Simulation summary

1. Li2RhIr [P-6m2]: r2SCAN+rVV10 plasma frequency spread Δωp (max − min) 8.02 eV
2. yttrium bismuth telluride Y₄BiTe₄ [P-3m1, No. 164]: r2SCAN+rVV10 plasma frequency spread Δωp (max − min) 2.33 eV